First-principles data

* elementary step NH3(ad) → NH2(ad) + H(ad) on acac-modified Ir(111) (ligand density 3.1 nm⁻²), 1.61 nm² cell, acac: acetylacetonate: optB88-vdW//rev-vdW-DF2 (remark: the same calculation in rev-vdW-DF2 missed its lab check on clean surfaces' barriers; the layer rearranges into a lower form than its reference; the layer has a lower arrangement that the search missed; the search may have missed a lower arrangement of the layer) reverse activation barrier from the separately adsorbed products 0.56 eV
* Mo(110)-(2×1) with 0.5 ML of O in threefold hollow sites, Si atom (bonded to 3 H and N; Si-N 1.75 Å) of intact adsorbed trisilylamine, coverage 0.89 per nm²: r2SCAN ΔSCF on r2SCAN+rVV10 geometries (remark: its lab check passed, but had no case like this; at best metastable, as a reacted form is lower) core-level Si 2p3/2 binding energy (from the Fermi level, calibrated to one measured line) 101.29 eV
* amorphous indium gallium zinc oxide with an atomic ratio of In:Ga:Zn = 3:1:1, O atom (bonded to 1 In and 3 Zn; 2.92 Å from the defect) at an O vacancy holding two H (charge 0; as two H on metals; the missing O was bonded to 3 In; nearest metals In at 2.0 Å, In at 2.2 Å, In at 2.5 Å, Zn at 2.6 Å and In at 3.6 Å): HSE06 on r2SCAN geometries (remark: such values missed their lab check; a learned potential made the glass) quadrupole coupling C_Q of ¹⁷O 3.96 MHz
* fluorinated anatase TiO2(101) at an F density of 10.3 per nm², reaction Ti(CH3)4* → Ti vacancy + Ti(CH3)4(g) at a top Ti atom (originally bonded to 4 O and 2 F), 1.16 nm² cell: rev-vdW-DF2//r2SCAN+rVV10 (remark: not checked against measurements; a state may be metastable) desorption energy of the etch product 1.60 eV
* HBr/a-HfO2 (coverage 10.0 nm⁻², clean starting surface), 1.20 nm² cell: RPBE//r2SCAN+rVV10 (remark: a rebuilt layer, which a real surface needn't reach; one patch of a glass that a learned potential made) shift of the vacuum level from the unmodified surface (against the potential deep in the slab) 0.93 eV
* Co_W in free-standing monolayer 2H-WSe2: rev-vdW-DF2 most stable charge with Fermi level in mid gap 0.00 e
* 4-atom Ta nucleus on a Cu(100) substrate, lowest form found, unreacted with the surface: r2SCAN+rVV10 (remark: this method missed its lab check) binding energy per atom against isolated adatoms (positive if bound) 1.84 eV, energy to detach one atom as an isolated adatom 2.77 eV, energy per atom relative to the bulk metal 1.87 eV, binding energy per atom against free atoms (positive if bound) 6.44 eV, energy to split into adsorbed clusters of 2 and 2 atoms 3.04 eV
* electron-capture-induced dissociation of vapor-phase P(CF3) into CF3 and P⁻: B2GP-PLYP-D3(BJ)//ωB97X-D3(BJ) (remark: not checked against measurements) thermochemical threshold energy at 0 K 1.87 eV